When ordered W$_{0.75}$Mo$_{0.25}$ (space group Cmcm, #63) is calculated with r²SCAN, the states at the Fermi level per eV per atom of its element (W 5d) is 0.32 and the states at the Fermi level per eV per atom of its element (Mo 4d) is 0.42.
When Ti$_3$Rh$_5$ (space group Cmmm, #65) is calculated with r²SCAN, the states at the Fermi level per eV per atom of its element (Ti 3d) is 0.36 and the states at the Fermi level per eV per atom of its element (Rh 4d) is 0.48.
When NbFe2Pd6 (space group C2/m) is calculated with r²SCAN, the states at the Fermi level per eV per atom of its element (Nb 4d) is 1.14, the states at the Fermi level per eV per atom of its element (Fe 3d) is 0.86 and the states at the Fermi level per eV per atom of its element (Pd 4d) is 0.28.
When Y$_8$Si$_3$SeS$_4$ (space group R$\bar{3}$m, #166) is calculated with r²SCAN, the states at the Fermi level per eV per atom of its element (Y 4d) is 0.34, the states at the Fermi level per eV per atom of its element (Si 3p) is 0.12, the states at the Fermi level per eV per atom of its element (Se 4p) is 0.047 and the states at the Fermi level per eV per atom of its element (S 3p) is 0.048.
When Mg$_4$Rh$_5$Sn (space group P4/mmm, #123) is calculated with r²SCAN, the states at the Fermi level per eV per atom of its element (Rh 4d) is 0.42, the states at the Fermi level per eV per atom of its element (Sn 5s) is 0.011 and the states at the Fermi level per eV per atom of its element (Sn 5p) is 0.15.
When W5O11(PO4)2 (space group P21) is calculated with r²SCAN+U, the states at the Fermi level per eV per atom of its element (W 5d) is 0.26, the states at the Fermi level per eV per atom of its element (P 3p) is 0.004 and the states at the Fermi level per eV per atom of its element (O 2p) is 0.020.
When Co4N (space group Pm-3m) is calculated with r²SCAN, the states at the Fermi level per eV per atom of its element (Co 3d) is 1.14 and the states at the Fermi level per eV per atom of its element (N 2p) is 0.13.
We ran r²SCAN on Zr$_5$TaRu$_4$ (space group P4/mmm, #123) and found that its states at the Fermi level per eV per atom of its element (Zr 4d) is 0.35, its states at the Fermi level per eV per atom of its element (Ta 5d) is 0.81 and its states at the Fermi level per eV per atom of its element (Ru 4d) is 0.21.
We ran r²SCAN+rVV10 on Ba4BiSe2 (space group I41/amd) and found that its states at the Fermi level per eV per atom of its element (Ba 5d) is 0.60, its states at the Fermi level per eV per atom of its element (Bi 6s) is 0.004, its states at the Fermi level per eV per atom of its element (Bi 6p) is 0.029 and its states at the Fermi level per eV per atom of its element (Se 4p) is 0.024.
When Y$_2$CP (space group P1, #1) is calculated with r²SCAN, the states at the Fermi level per eV per atom of its element (Y 4d) is 0.24, the states at the Fermi level per eV per atom of its element (C 2p) is 0.16 and the states at the Fermi level per eV per atom of its element (P 3p) is 0.055.
When ordered Ta$_{0.9375}$Nb$_{0.0625}$ (space group Cmmm, #65) is calculated with r²SCAN, the states at the Fermi level per eV per atom of its element (Ta 5d) is 1.08 and the states at the Fermi level per eV per atom of its element (Nb 4d) is 1.01.
When La$_2$NiRh$_3$As$_4$ (space group P$\bar{4}$m2, #115) is calculated with r²SCAN, the states at the Fermi level per eV per atom of its element (La 5d) is 0.52, the states at the Fermi level per eV per atom of its element (La 4f) is 0.10, the states at the Fermi level per eV per atom of its element (Ni 3d) is 1.09, the states at the Fermi level per eV per atom of its element (Rh 4d) is 0.64, the states at the Fermi level per eV per atom of its element (As 4s) is 0.044 and the states at the Fermi level per eV per atom of its element (As 4p) is 0.33.
We ran r²SCAN on La2Ni3GaSn4 (space group P-4m2) and found that its states at the Fermi level per eV per atom of its element (La 5d) is 0.54, its states at the Fermi level per eV per atom of its element (La 4f) is 0.088, its states at the Fermi level per eV per atom of its element (Ni 3d) is 0.44, its states at the Fermi level per eV per atom of its element (Ga 4s) is 0.054, its states at the Fermi level per eV per atom of its element (Ga 4p) is 0.15 and its states at the Fermi level per eV per atom of its element (Sn 5s) is 0.030.
We ran r²SCAN on KZnIn6 (space group P4/mmm) and found that its states at the Fermi level per eV per atom of its element (Zn 3d) is 0.004, its states at the Fermi level per eV per atom of its element (In 5s) is 0.043 and its states at the Fermi level per eV per atom of its element (In 5p) is 0.24.
We ran r²SCAN on Sr2Cu3Ga (space group Fmmm) and found that its states at the Fermi level per eV per atom of its element (Sr 4d) is 0.53, its states at the Fermi level per eV per atom of its element (Cu 3d) is 0.10, its states at the Fermi level per eV per atom of its element (Ga 4s) is 0.052 and its states at the Fermi level per eV per atom of its element (Ga 4p) is 1.34.
When HfPtGa (space group P-62c) is calculated with r²SCAN, the states at the Fermi level per eV per atom of its element (Hf 5d) is 0.55, the states at the Fermi level per eV per atom of its element (Pt 5d) is 0.15, the states at the Fermi level per eV per atom of its element (Ga 4s) is 0.018 and the states at the Fermi level per eV per atom of its element (Ga 4p) is 0.18.